Computed values

[HSE06 on r2SCAN geometries] a-InGaZnO4 at a low density of 5.24 g/cm³, O atom (bonded to 2 In and 2 Zn; to 2 In and 1 Zn without the defect; 3.39 Å from the defect) at interstitial H (charge -1; as a hydroxyl; nearest metals In at 2.6 Å, In at 2.6 Å, Ga at 2.7 Å, Ga at 2.8 Å and In at 2.8 Å) (remark: such values missed their lab check; a learned potential made the glass; metals trap two of the electrons, and in HSE06 such forms are almost never as stable as charge +1): quadrupole coupling C_Q of ¹⁷O = 4.76 MHz
[r2SCAN] a-InGaO (In:Ga = 1:5), O atom (neighbours Ga at 1.83 Å (which has 4 O), Ga at 1.86 Å (3 O), In at 2.15 Å (6 O); 2.68 Å from the defect) at an O vacancy (charge +1; the missing O was bonded to 3 Ga; nearest metals Ga at 1.8 Å, Ga at 2.2 Å, Ga at 2.2 Å, Ga at 2.7 Å and Ga at 3.4 Å) (remark: not checked against measurements; a learned potential made the glass; this form is never the stable one in HSE06): isotropic ¹⁷O hyperfine coupling = -73.9 MHz, principal ¹⁷O hyperfine value (smallest in size) = -62.9 MHz, principal ¹⁷O hyperfine value (middle in size) = -63.5 MHz, principal ¹⁷O hyperfine value (largest in size) = -95.4 MHz
[r2SCAN] Si at the Σ5 (001) twist boundary in body-centred cubic Mo, replacing Mo at the most open boundary site, coverage of one solute atom per 0.99 nm² (remark: this method missed its lab check): segregation energy from a substitutional site in bulk Mo (negative if bound) = -0.05 eV
[r2SCAN + Boltzmann transport with electron-phonon scattering] Cu3Sn (P63/mmc) (remark: this method missed its lab check on Hall coefficients for a constant mean free path): ordinary weak-field Hall coefficient at 295 K (negative if electron-like) (field along a) = 0.797 ×10⁻¹⁰ m³/C, ordinary weak-field Hall coefficient at 295 K (negative if electron-like) (field along c) = 1.11 ×10⁻¹⁰ m³/C, ordinary weak-field Hall coefficient at 295 K (negative if electron-like) (averaged over directions) = 0.902 ×10⁻¹⁰ m³/C, phonon-limited Hall mobility at 295 K (from the means over directions) = 13 cm²/(V s)
[ωB97M-V/SMD//B3LYP-D4] Si-Si oxidation in SiH2(OH)-Si(SiH3)2GeH3 (SiGe model cluster) by H2O2(aq), stepwise oxidative pathway, 1 M etchant, 3 added explicit waters (remark: this method missed its lab check): Gibbs energy barrier at 25 °C (largest rise from the reactants or any minimum reached first) = 85.6 kJ/mol, log10 of the Eyring rate per bond in s⁻¹ (25 °C, 1 mol/L of etchant) = -2.2, log10 of the second-order Eyring rate constant per bond in L mol⁻¹ s⁻¹ (25 °C, dilute limit) = -2.2
[ωB97M-V/C-PCM//B3LYP-D4 with no outer waters] reaction [Sn(H2O)5]²⁺ + C3H3N2⁻ ⇌ [Sn(C3H4N2)(OH)(H2O)]⁺ + 3 H2O in aqueous solution, ligand, in any protonation state: imidazole (remark: the same calculation in ωB97M-V/SMD missed its lab check): log10 of the binding constant at 25 °C = 28.2
[scalar-relativistic r2SCAN] Al + V system (two neutral atoms in free space), lowest-energy spin-unrestricted solution found: expectation value of S² (0.45 Å apart) = 2.01, expectation value of S² (0.5 Å apart) = 2.01, expectation value of S² (0.6 Å apart) = 2.01, expectation value of S² (0.7 Å apart) = 2.01, expectation value of S² (0.8 Å apart) = 6.04, expectation value of S² (0.9 Å apart) = 6.04
[HSE06-D3(BJ)//r2SCAN+rVV10] a-SiO2 (4.1 OH/nm²), etch step (*O)2SiF2 + HCOOH(g) → (*O)SiF2(OCHO) + *OH (HCOOH breaking the Si-O back bond; once the site has reacted with 1 HF), reacting Si: initial d(Si-F) = 1.57, 1.58 Å, d(Si-O) = 1.60, 1.61 Å, 1.61 Å bond broken, 1.45 nm² supercell (remark: r2SCAN+rVV10 missed its lab check on barriers; one patch of a glass that a learned potential made; one site of one small amorphous model; the surface is metastable, as it has a lower form): activation barrier (from the adsorbed state) = 0.94 eV, transition-state energy (relative to the separated reactants) = 0.26 eV, reverse barrier = 0.10 eV
[DLPNO-CCSD(T)/CBS//B3LYP-D4 plus ωB97M-V/SMD solvation] HF attack on Si(OH)3-H with Si–H cleavage in water, associative pathway, 3 additional explicit waters, etchant concentration 1 mol/L (remark: this method missed its lab check): Gibbs energy barrier at 25 °C (largest rise from the reactants or any minimum reached first) = 77.0 kJ/mol, log10 of the Eyring rate per bond in s⁻¹ (25 °C, 1 mol/L of etchant) = -0.7
[transition-state theory on rev-vdW-DF2//r2SCAN+rVV10] bare Cu(111) slab, reaction EtSH → SH* + C2H5* (EtSH = ethanethiol), supercell area 0.88 nm², p_gas = 10 Pa (remark: this method missed its lab check on sticking probabilities; the product can fall back, so it assumes a further step that takes 1 s; with estimated vibrations): log10 of the net rate per site in s⁻¹, ignoring competing reactions (150 °C) = -5.5, log10 of the net rate per site in s⁻¹, ignoring competing reactions (250 °C) = -6.9, log10 of the net rate per site in s⁻¹, ignoring competing reactions (350 °C) = -7.8, log10 of the net rate per site in s⁻¹, ignoring competing reactions (450 °C) = -8.5
[scalar-relativistic PBE0] Y + In system (two neutral atoms in free space), lowest state found, referenced to the free atoms (remark: not checked against measurements): interaction energy (2.2 Å apart) = 1.677 eV, interaction energy (2.4 Å apart) = -0.038 eV, interaction energy (2.6 Å apart) = -0.931 eV
[r2SCAN] non-crystalline In–Ga–Zn oxide with [In]:[Ga]:[Zn] = 10:1:1, O atom (bonded to 3 In; 3.04 Å from the defect) at interstitial H (charge +1; as a hydroxyl; nearest metals In at 2.6 Å, In at 2.7 Å, In at 2.8 Å, Ga at 3.0 Å and In at 3.2 Å) (remark: not checked against measurements; a learned potential made the glass; without the cell's charged background, about 0.2 eV higher per unit of positive charge; with the core hole its sign may differ): initial-state O 1s binding-energy shift (relative to its element's mean in the defect-free film) = -0.19 eV, initial-state O 1s binding-energy shift (relative to the same atom without the defect) = 0.11 eV
[HSE06] V_O + 2 F near the a-HfO2/a-In2O3 interface, a-In2O3 side of interface 1, d = 1.3 Å (remark: one site in one model; a nearby site is lower; a lower state of another sort isn't counted; a lower structure may be missing; not checked against measurements): passivation reaction energy (negative if exothermic) exchanging atoms with F2 molecules (Fermi level at mid-gap of amorphous In2O3) = -4.08 eV, passivation reaction energy (negative if exothermic) from 2 HF, releasing H2 (Fermi level at mid-gap of amorphous In2O3) = 1.73 eV
[r2SCAN+rVV10] freestanding (-101)-oriented monoclinic HfO2 (P21/c) thin film with a thickness of 8 cation layers, 35 Å² surface cell, each side modified by 1 × (−3 O, +2 N) (remark: not checked against measurements): mean bond length of N bound to 4 cations (inside the film) = 2.15 Å, mean Bader charge of N bound to 4 cations (inside the film) = -1.72 e
[PBEsol] polar Pca2₁ phase of Hf0.5Zr0.5O2 with 12.5 cat.% Ga and 12.5 cat.% Nb, no applied stress, one SQS realization with cell contents Hf12Zr12Ga4Nb4O64 (remark: not checked against measurements): mean optical permittivity = 5.49
[HSE06 on r2SCAN geometries] non-crystalline In–Ga–Zn oxide with [In]:[Ga]:[Zn] = 1:3:6, Zn atom (bonded to 4 O; 2.47 Å from the defect) at interstitial H (charge -1; as a hydroxyl; nearest metals Zn at 2.5 Å, Zn at 2.5 Å, Zn at 2.6 Å, Zn at 2.8 Å and Zn at 3.0 Å) (remark: such values missed their lab check; a learned potential made the glass; it may ionize in a larger cell; metals trap two of the electrons, and in HSE06 such forms are almost never as stable as charge +1): quadrupole coupling C_Q of ⁶⁷Zn = -21.0 MHz
[HSE06] interstitial H near the pseudomorphic Al0.25Ga0.75N/GaN(0001) interface, 2.5 Å inside GaN from interface 2, where its N face (000-1) meets Al0.25Ga0.75N, charge +1 geometry bonded to 1 N, charge -1 geometry bonded to 3 Ga (remark: one site in one model): net spin moment (charge state -1) = 0.00 μB, length of the H atom's shortest bond, to Ga (charge state -1) = 1.825 Å, intrinsic atomic orbital (IAO) charge of the H atom (charge state -1) = -0.25 e
[r2SCAN+rVV10] silicon (111) surface, initially bare with a (2×2) adatom and rest-atom structure, with 10.4 × 10¹⁴ H atoms/cm² adsorbed, reaction 1/2 H2(g) → H(surface), 1.53 nm² slab cell (remark: this method missed its lab check on metals; a rebuilt layer, which a real surface needn't reach): mean reaction energy (from zero up to this coverage) = -0.79 eV, mean reaction energy (from 7.8 per nm² up to this coverage) = -0.35 eV
[RPBE] Al vacancy on the Al-terminated (100) surface of CsCl-type NiAl, bulk-truncated surface, most stable termination (remark: the same calculation in r2SCAN missed its lab check on pure metals' adatoms; this ideal face wouldn't be stable in equilibrium): migration barrier = 0.76 eV
[r2SCAN] alpha-quartz GeO2 (#152), H in an interstitial position paired with H in an interstitial position, lowest formation energy configuration for each q (remark: the pair may not be bound; not checked against measurements): relaxation volume (charge +2, Fermi level at the valence band top) = -3.4 Å³, relaxation volume (charge +2, Fermi level at the conduction band bottom) = 9.9 Å³, slope of the formation energy with tensile biaxial strain in the (001) plane (charge +2, Fermi level at the valence band top) = 50 meV/%, slope of the formation energy with tensile strain under uniaxial stress along [100] (charge +2, Fermi level at the valence band top, minimum over orientations) = 4 meV/%, slope of the formation energy with tensile strain under uniaxial stress along [100] (charge +2, Fermi level at the valence band top, maximum over orientations) = 43 meV/%
[r2SCAN+rVV10] clean (100)-oriented TiN surface, reaction Ru(dmbd)(CO)3 → Ru(dmbd)(CO)2* + CO* (Ru(dmbd)(CO)3 = tricarbonyl(2,3-dimethylbutadiene)ruthenium) at a full inhibitor layer of 3-hexyne (bound by hexyne → C6H9* + ½ H2; 2.8 per nm²), in-plane cell area 1.78 nm² (remark: an unconfirmed saddle): reacting Ru-C distance at the transition state = 2.09 Å, reacting C-Ti distance at the transition state = 2.49 Å
[vdW-DF2] Si2H6 adsorbed on bare cubic TaN(100), distorted, coverage 0.65 per nm², intact (remark: the same calculation in r2SCAN+rVV10 missed its lab check; the clean slab has a lower form in this method; distant slab atoms move, so it may depend on the cell's size; the thin slab distorts; the surface is metastable, as it has a lower form; at best metastable, as a reacted form is lower in r2SCAN+rVV10): adsorption energy (negative if bound) = -0.48 eV
[harmonic transition-state theory on r2SCAN+rVV10//rev-vdW-DF2] surface reaction CH3CH_ads → CH3C_ads + H_ads on single-crystal Ru(10-11) (remark: the same calculation in rev-vdW-DF2 missed its lab check on barriers): log10 of the forward rate constant in s⁻¹ (200 °C) = 13.0, log10 of the forward rate constant in s⁻¹ (300 °C) = 13.1, log10 of the forward rate constant in s⁻¹ (400 °C) = 13.1, log10 of the backward rate constant in s⁻¹ (300 °C, per site at unit coverages) = 3.2
[r2SCAN molecular dynamics] Si3N4, recoiling Si atom, β-Si3N4 lattice, 182 atoms, T = 0 K, one run, 35.7 eV primary knock-on atom with 4 bonds to N, launched along [0.23 0.03 -0.26 1] at 60° to the vector to a bonded neighbour, aimed to miss the N atom 3.4 Å ahead by 1.2 Å: potential energy over the perfect crystal's (at 3.59 fs) = 3.45 eV, potential energy over the perfect crystal's (at 5.05 fs) = 5.25 eV, potential energy over the perfect crystal's (at 7.32 fs) = 7.31 eV, potential energy over the perfect crystal's (at 11.34 fs) = 10.43 eV, potential energy over the perfect crystal's (at 16.62 fs) = 14.72 eV, potential energy over the perfect crystal's (at 25.37 fs) = 21.28 eV
[r2SCAN+rVV10] Rh(111) (clean surface), Cl atom (bonded to 3 Rh of the surface) of reacted ClF3 (split into Cl (on Rh) and 3 × F (on Rh)), surface concentration Γ = 1.01 nm⁻² (remark: other products may be lower): bond length Cl-Rh (to the surface) = 2.42 Å, height above the adsorbate-free surface's top heavy atom = 1.9 Å
[r2SCAN] non-crystalline In–Ga–Zn oxide with [In]:[Ga]:[Zn] = 1:1:2, O atom (bonded to 1 In and 2 Zn; 2.87 Å from the defect) at an O vacancy (charge 0; the missing O was bonded to 2 In and 2 Zn; nearest metals Zn at 1.7 Å, In at 1.8 Å, In at 2.5 Å, Zn at 2.6 Å and Zn at 3.5 Å) (remark: such values missed their lab check; a learned potential made the glass): quadrupole coupling C_Q of ¹⁷O = 4.78 MHz, field-gradient asymmetry η = 0.20
[RPBE//rev-vdW-DF2] hexagonal TaB2 (remark: not checked against measurements): harmonic enthalpy of formation at 298 K = -0.644 eV/atom
[ωB97M-V//ωB97X-D3(BJ)] gas-phase dissociative ionization e⁻ + Sb(OMe)3 → Sb(OMe)2⁺ + OCH3 + 2 e⁻ (remark: not checked against measurements): thermochemical threshold energy at 0 K = 10.20 eV
[r2SCAN+rVV10] AlMe3 adsorbed on fluorinated bixbyite Y2O3(111), with 3.1 bridging F per nm², coverage 0.52 per nm², intact: net Bader charge on the adsorbate = 0.03 e, vacuum level shift on adsorption = 0.27 eV
[PBE0-D3(BJ)//ωB97X-D3(BJ)] gas-phase dissociative ionization e⁻ + SiCpF2 → SiCpF⁺ + F + 2 e⁻ (remark: not checked against measurements): thermochemical threshold energy at 0 K = 12.34 eV
[TASK] O interstitial near the amorphous Al2O3/amorphous InGaZnO4 interface, on the a-InGaZnO4 side, 2.3 Å from interface 1, bonds: 2 O at charge +2, 2 Ga and 1 Zn at charge -2 (remark: one site in one model; includes a wider rearrangement of the stack; the defect moves or rebonds away from this site; the same calculation in HSE06 missed its lab check): effective correlation energy U (charge +1) = -0.07 eV
[r2SCAN+rVV10] phosphosilicate glass (PSG) with P:Si = 1:8 (Si32P4O74 model), reaction Si-O + H2O → Si-OH + H-O of one molecule with one Si-O bond, in the product structure for one 1.63 Å bond of the attacked SiO4 unit, selected for low transition-state energy, the leaving O bridging 2 Si at an angle of 126° (remark: the glass is a bond-switching model): distance from the attacked Si to the leaving O = 3.21 Å, distance from the attacked Si to the molecule's O = 1.63 Å, distance from the molecule's O to the transferred H = 1.77 Å, distance from the leaving O to the transferred H = 0.98 Å